HSE06-D3(BJ)//r2SCAN+rVV10 with a CCSD(T) cluster correction run on β-Si3N4(0001) with 6.0 NH2 and 6.0 NH per nm², etch step (*N)2(*NH)SiH + HF(g) + H2O(g) → (*N)2SiHF···*NH2 + H2O(g) (HF adding across the Si-N back bond (to *NH), with H2O as the proton's relay), 1.50 nm² cell (remark: not checked against measurements) finished: total binding energy of the two coadsorbed reactants relative to the free molecules and surface (negative if bound) = -1.30 eV
rev-vdW-DF2//r2SCAN+rVV10 run on (2×1)-reconstructed Ge(100) surface with each dimer atom capped by a single H, etch step (*Ge)2Ge(OH)2 + H2O(g) + H2O(g) → (*Ge)Ge(OH)3 + *GeH + H2O(g) (H2O breaking the Ge-Ge back bond, with a second H2O as the proton's relay; once the site has reacted with 1 H2O), in-plane cell area of 1.28 nm² (remark: not checked against measurements) finished: total binding energy of the two coadsorbed reactants relative to the free molecules and surface (negative if bound) = -1.01 eV, reaction energy ΔE_r (free reactants → free products) = 0.29 eV, adsorbed product complex energy with respect to the isolated reactants = -0.03 eV, desorption energy E_des of the volatile product = 0.32 eV